crystal, space group, method, remark, K_0 [GPa]
Mg2AgInS4, Cm, GGA-PBEsol, -, 55
Nb2AuC (niobium gold carbide), "R3m, no. 160", PET-OMat-S (machine-learned potential), -, 174
HgCd3MgSeTe4, "Cm, no. 8", MACE-MPA-0+D3(BJ) (machine-learned potential), -, 39
YSc2In2N5 (yttrium scandium indium nitride), "R3m, no. 160", PET-MAD-S 1.6 (machine-learned potential), -, 180
ZrRuCoAl intermetallic, "Imm2, no. 44", PET-OMat-S (machine-learned potential), -, 178
CaPd4Ge2, P42/mnm, PET-OMat-S (machine-learned potential), -, 114
CsTlTe (cesium thallium telluride), "P3m1, no. 156", GGA-PBEsol, -, 15
Pd2Ni5 intermetallic, "R-3m, no. 166", EAM (force field), -, 147
Sc2BiS (scandium bismuth sulfide), "C2/m, no. 12", r²SCAN, -, 80
CdGa2SnO6 (cadmium gallium tin oxide), "C2/c, no. 15", GGA-PBEsol, -, 122
AtBr3, "Cmc21, no. 36", HSE06+D3(BJ), doubtful: it relaxed to a cell whose proportions differ from the given one's by over 8%, 10
Mg3YCu3 intermetallic, "P63/m, no. 176", GGA-PBEsol, -, 54